Simulation summary

According to ωB97X-D3(BJ), gaseous NbF4(NEtMe) (name: (ethylmethylamido)tetrafluoroniobium) has a shortest central atom–ligand distance d(Nb–F) of 1.869 Å, a longest Nb(center)–F(ligand) distance of 1.888 Å, a Nb–N separation of 1.897 Å, a F-Nb-F bond angle (min.) of 86 deg, a ∠(F–Nb–F)_max of 162 deg and a smallest F–Nb–N bond angle of 99 deg.